We ran r2SCAN ΔSCF on r2SCAN+rVV10 geometries on a surface Ru atom (bonded to 9 Ru, and to S of the adsorbate; level with the adsorbate-free surface's top heavy atom; one of 2 alike) beside reacted HexSH (split into C6H13S (on Ru) and H (on Ru)) on pristine ruthenium (0001) substrate (coverage 0.99 per nm²) (remark: its lab check passed, but had no case like this; other products may be lower) and found that its Ru 3d5/2 XPS peak position on a Fermi-referenced binding-energy scale calibrated with one measured line is 279.71 eV, its binding energy offset of the ruthenium 3d5/2 photoemission peak from the substrate's own peak is -0.29 eV, its initial-state term of ΔEB(Ru 3d5/2) relative to the substrate line is -0.26 eV and its Ru 3d5/2 XPS shift due to final-state effects, measured from the substrate's own peak is -0.03 eV.